DFT results

- NbInAl2(112) (space group I4/mmm, tetragonal): DFT (PBEsol) vacuum work function 4.29 eV
- TiCoSi(101) (space group Pnma, orthorhombic): DFT (r2SCAN) vacuum work function 3.91 eV
- CuSc2SbTe2 (space group P2/m), (001) surface: r2SCAN+rVV10 vacuum work function 5.07 eV
- ZrBi2 (space group Pnma), (103) surface: DFT (r2SCAN) vacuum work function 4.38 eV
- MgHf2N3(150) (space group Immm, orthorhombic): DFT (r2SCAN) vacuum work function 2.20 eV
- V2SiSe2(0001) (space group P-3m1, trigonal): DFT (r2SCAN) vacuum work function 5.20 eV
- SrCe2O4(130) (space group Cmcm, orthorhombic): DFT (r2SCAN) vacuum work function 2.15 eV
- VNiSi (space group Pnma), (101) surface: DFT (r2SCAN) vacuum work function 4.16 eV
- Ti2Os4SnSi(113) (space group P4/mmm, tetragonal): DFT (r2SCAN) vacuum work function 4.42 eV
- TiNbO3(10-11) (space group R-3, rhombohedral): DFT (r2SCAN) vacuum work function 3.32 eV
- LiY7GeSi7(001) (space group Pmmn, orthorhombic): DFT (r2SCAN) vacuum work function 3.44 eV
- NiSi3 (space group P21/m), (11-3) surface, no spin: r2SCAN+rVV10 vacuum work function 4.80 eV
- hcp Ag(20-21): DFT (r2SCAN) vacuum work function 4.28 eV [experimental value: Ag (Fm-3m): work function = 4.3 eV (bulk)]
- Hf2TaSi2 (space group P4/mbm), (310) surface: DFT (r2SCAN) vacuum work function 4.15 eV
- B2 PdBe(211) (space group Pm-3m, cubic): DFT (r2SCAN) vacuum work function 4.62 eV
- AcCo2Si2(013) (space group P2_1/c, monoclinic), nonmagnetic calculation: DFT (r2SCAN) vacuum work function 3.78 eV